Simulation summary

Zr3Cr2N5 (C2/m), (100) surface, 4.4 Å film | HSE12s (remark: doubtful) | work function: 4.14 eV